Relaxed structures from a DFT study of the gas-phase ligand exchange MoF5 + SiH(CH3)3 → MoHF4 + SiF(CH3)3

They can include metastable forms and fragments. Learned potentials proposed many of the starting structures.

The products' complex (3 C, 5 F, 10 H, 1 Mo and 1 Si atoms, doublet), relaxed in ωB97X-D3(BJ):
20
pbc="F F F"
Mo -2.627 0.777 -0.302
F -4.294 0.99 0.361
F -2.314 -0.609 0.947
F -2.188 -0.325 -1.695
F -2.895 2.239 -1.438
F -0.332 0.844 -0.632
C 2.41 0.477 -0.86
H 3.285 -0.103 -0.526
H 2.592 1.536 -0.623
H 2.333 0.375 -1.954
Si 0.876 -0.144 -0.025
H -1.776 1.779 0.707
C 0.868 0.144 1.803
H -0.098 -0.157 2.236
H 1.662 -0.452 2.283
H 1.049 1.203 2.042
C 0.428 -1.871 -0.508
H -0.521 -2.173 -0.042
H 0.326 -1.964 -1.6
H 1.215 -2.567 -0.175

The reactants' complex (3 C, 5 F, 10 H, 1 Mo and 1 Si atoms, doublet), relaxed in ωB97X-D3(BJ):
20
pbc="F F F"
Mo 1.152 0.149 2.15
F 1.76 1.636 1.296
F 0.115 1.215 3.285
F 0.029 -1.255 2.428
F 2.403 -0.086 3.47
F 2.163 -0.918 0.968
C -0.561 -1.825 -0.626
H -0.824 -2.172 -1.639
H -1.335 -2.178 0.071
H 0.4 -2.278 -0.342
Si -0.448 0.024 -0.624
H -0.242 0.469 0.837
C 0.959 0.711 -1.614
H 1.91 0.242 -1.326
H 0.781 0.513 -2.684
H 1.049 1.799 -1.477
C -2.072 0.859 -0.98
H -2.383 0.642 -2.015
H -1.992 1.951 -0.871
H -2.863 0.499 -0.304
